- HfO2 (space group Pca21), interstitial Au, in the growth that favours it most, with chemical potentials relative to the elements of 0 eV for Au: r2SCAN with HSE06 band edges (remark: a lower state may be missing; not checked against measurements) formation energy (charge +3, Fermi level at VBM) 1.18 eV, formation energy (charge +2, Fermi level at VBM) 2.82 eV, formation energy (charge +1, Fermi level at VBM) 4.43 eV, formation energy (charge 0, Fermi level at VBM) 8.01 eV, formation energy (charge -1, Fermi level at VBM) 11.04 eV, E_form (EF at midgap) 7.47 eV
- α-germanium monotelluride (space group R3m, rhombohedral), S dopant on a Te site, dopant-favourable growth limit, (Δμ_S, Δμ_Te) = (-0.6, -0.08) eV with respect to the elements: r2SCAN+rVV10 with HSE06 band edges (remark: the defect may not keep this charge in a larger cell; not checked against measurements) formation energy (charge -1, Fermi level at VBM) 1.48 eV
- HfZrO4 (space group Cmmm), Au on Hf's site, in the growth that favours it most, with chemical potentials relative to the elements of 0 eV for Au and -9.21 eV for Hf: r2SCAN with HSE06 band edges (remark: the host itself is unstable; the chemical potentials are unsure; not checked against measurements) formation energy (charge +1, Fermi level at VBM) 1.56 eV, formation energy (charge 0, Fermi level at VBM) 3.33 eV, formation energy (charge -1, Fermi level at VBM) 5.13 eV, formation energy (charge -2, Fermi level at VBM) 7.88 eV, formation energy (charge -3, Fermi level at VBM) 11.19 eV, E_form (EF at midgap) 2.48 eV
- alpha-stannous oxide, La dopant on a Sn site, dopant-favourable growth limit, (Δμ_La, Δμ_Sn) = (-5.58, 0) eV with respect to the elements: r2SCAN+rVV10 with HSE06 band edges + a hydrogenic model with r2SCAN's band mass (remark: an unsure finite-size correction; not checked against measurements) formation energy (charge 0, Fermi level at VBM) 1.83 eV
- cristobalite-like germanium(IV) selenide (space group I-42d, tetragonal), interstitial B, growth conditions chosen to minimise the dopant's formation energy, B chemical potential -0.11 eV referenced to the element: r2SCAN+rVV10 with HSE06 band edges (remark: a lower state may be missing; not checked against measurements) formation energy (charge 0, Fermi level at VBM) 1.88 eV, formation energy (charge -1, Fermi level at VBM) 3.22 eV, E_form (EF at midgap) 1.88 eV
- Ge4Se3S (space group P-1), B on Se's site, an ordered alloy, on the 2i site with 3 Ge neighbours at a mean 2.56 Å, in the growth that favours it most, with chemical potentials relative to the elements of -0.38 eV for B and -0.48 eV for Se: r2SCAN+rVV10 with HSE06 band edges (remark: not checked against measurements) formation energy (charge -3, Fermi level at VBM) 5.54 eV
- rhombohedral yttrium oxide fluoride, interstitial As, using elemental reference phases for the atomic chemical potentials: DFT-HSE06 (remark: a lower state may be missing; the guest may have taken a host atom's site; an unsure finite-size correction; not checked against measurements) formation energy (charge +5, Fermi level at VBM) -6.47 eV
- tritantalum pentanitride (space group Cmcm, orthorhombic), interstitial Mg, μ_Mg − μ_Mg(elemental) = -1.96 eV: r2SCAN with HSE06 band edges (remark: a lower state may be missing; not checked against measurements) formation energy (charge +2, Fermi level at VBM) -2.77 eV, E_form (EF at midgap) -0.50 eV
- magnesium aluminum oxide spinel (space group Fd-3m, cubic), Cr dopant on a Mg site, using elemental reference phases for the atomic chemical potentials: DFT-HSE06 (remark: a hybrid suits this metal reservoir poorly; not checked against measurements) formation energy (charge -1, Fermi level at VBM) 9.08 eV
- silicon carbodiimide nitride (space group Aea2, orthorhombic), In dopant on a Si site, growth conditions Δμ_In = -0.23 eV and Δμ_Si = -2.98 eV, measured from the elemental solids or gases: r2SCAN with HSE06 band edges (remark: the host itself is unstable; the chemical potentials are unsure; not converged with the cell's size; an unsure finite-size correction; not checked against measurements) formation energy (charge -3, Fermi level at VBM) 14.08 eV
- tetragonal perovskite barium titanium oxide, Ru dopant on a Ba site, dopant-favourable growth limit, (Δμ_Ru, Δμ_Ba) = (0, -5.08) eV with respect to the elements: r2SCAN with HSE06 band edges (remark: the perfect host is probably unstable at 0 K; not checked against measurements) formation energy (charge +5, Fermi level at VBM) -4.02 eV, formation energy (charge +4, Fermi level at VBM) -4.08 eV, formation energy (charge +3, Fermi level at VBM) -2.50 eV, formation energy (charge +2, Fermi level at VBM) -1.50 eV, formation energy (charge +1, Fermi level at VBM) 0.45 eV, formation energy (charge 0, Fermi level at VBM) 2.74 eV
- α-Ga2O3 (space group R-3c), interstitial Na, in the growth that favours it most, with chemical potentials relative to the elements of -1.4 eV for Na: r2SCAN with HSE06 band edges + a hydrogenic model with r2SCAN's band mass (remark: a lower state may be missing; not checked against measurements) formation energy (charge 0, Fermi level at VBM) 4.15 eV